DFT results

Task: estimate the r2SCAN+rVV10 result for rhombohedral K<sub>2</sub>SnSi<sub>2</sub>O<sub>7</sub> (R-3).
Answer: total (electronic + ionic) dielectric constant 8.4

Q: What does r2SCAN+rVV10 give for NaGeSbTe3 (P3m1)?
A: The total (electronic + ionic) dielectric constant is 118.2.